DFT results

ZnBe3Te4 in P-43m by r2SCAN meta-GGA => electronic permittivity by r2SCAN 7.11
Cd2GeI6 in R-3m by r2SCAN meta-GGA => electronic permittivity by r2SCAN 5.60
ullmannite-type IrSbS by r2SCAN meta-GGA => electronic permittivity by r2SCAN 14.56
GeSi3O8 in P3221 by r2SCAN meta-GGA => electronic permittivity by r2SCAN 2.50
YBi(AsO4)2 in I-4m2 by r2SCAN meta-GGA => electronic permittivity by r2SCAN 3.87
KCu2TaSe4 in Ama2 by r2SCAN meta-GGA => electronic permittivity by r2SCAN 5.57
CuAsO4 in C2/c by r2SCAN meta-GGA => electronic permittivity by r2SCAN 5.04
Ca4GeN4 in C2/c by r2SCAN meta-GGA => electronic permittivity by r2SCAN 5.38
La3InS6 in R-3 by r2SCAN meta-GGA => electronic permittivity by r2SCAN 5.74
Y3ScO6 in R-3 by r2SCAN meta-GGA => electronic permittivity by r2SCAN 3.86
BaInAlTe4 in P4/nbm by r2SCAN meta-GGA => electronic permittivity by r2SCAN 6.64
Cu2GaAlO4 in P-3m1 by r2SCAN meta-GGA => electronic permittivity by r2SCAN 5.36
Rb2PbO3 in Cmc21 by r2SCAN meta-GGA => electronic permittivity by r2SCAN 3.47
Mg2InAsN4 in Pmn21 by r2SCAN meta-GGA => electronic permittivity by r2SCAN 5.00
DyYO3 in C2 by r2SCAN meta-GGA => electronic permittivity by r2SCAN 3.78
Mg3ZnS4 in Pmn21 by r2SCAN meta-GGA => electronic permittivity by r2SCAN 4.11
Tl3TaSe4 in I-43m by r2SCAN meta-GGA => electronic permittivity by r2SCAN 7.24
SrWN3 in P21/c by r2SCAN meta-GGA => electronic permittivity by r2SCAN 7.50
SnGe2Si in I-42d by r2SCAN meta-GGA => electronic permittivity by r2SCAN 16.16
Zn2TeS in Cm by r2SCAN meta-GGA => electronic permittivity by r2SCAN 6.77
Zn2GeSe4 in I-42m by r2SCAN meta-GGA => electronic permittivity by r2SCAN 6.81
KCuS in Pnma by r2SCAN meta-GGA => electronic permittivity by r2SCAN 3.69
stibnite Sb2S3 in Pnma by r2SCAN meta-GGA => electronic permittivity by r2SCAN 11.17 [lab value: electronic permittivity = 7.2 (orthorhombic, in the basal plane)]
cubic double perovskite Sr2AlTaO6 by r2SCAN meta-GGA => electronic permittivity by r2SCAN 4.02